When Na2ZnSnO4 (P2/m) is calculated with r²SCAN, the theoretical direct band gap with SOC is 2.29 eV.
When triclinic SrHgCl6 (No. 2) is calculated with r2SCAN+rVV10, the theoretical direct band gap with SOC is 2.34 eV.
We ran r2SCAN+rVV10 on tetragonal RaBrF (No. 129) and found that its theoretical direct band gap with SOC is 5.34 eV.
When hexagonal NaSrSb (No. 189) is calculated with r2SCAN+rVV10, the theoretical direct band gap with SOC is 1.28 eV.
We ran r²SCAN on TlPbInF6 (Imma) and found that its theoretical direct band gap with SOC is 3.95 eV.
When monoclinic MgSnF4 (No. 5) is calculated with r2SCAN+rVV10, the theoretical direct band gap with SOC is 3.81 eV.
We ran r2SCAN+rVV10 on monoclinic TlZnAsSe3 (No. 11) and found that its theoretical direct band gap with SOC is 1.08 eV.
We ran r2SCAN+rVV10 on trigonal Cs3Sr2SnBr9 (No. 164) and found that its theoretical direct band gap with SOC is 3.66 eV.
When K4LiReO6 (C2/m) is calculated with r²SCAN, the theoretical direct band gap with SOC is 2.54 eV.
When trigonal RbInGa2I8 (No. 147) is calculated with r2SCAN+rVV10, the theoretical direct band gap with SOC is 2.17 eV.
When monoclinic PbHfGe2O7 (No. 5) is calculated with r²SCAN, the theoretical direct band gap with SOC is 3.76 eV.
We ran r²SCAN on monoclinic Sn15Os3O14 (No. 8) and found that its theoretical direct band gap with SOC is 2.04 eV.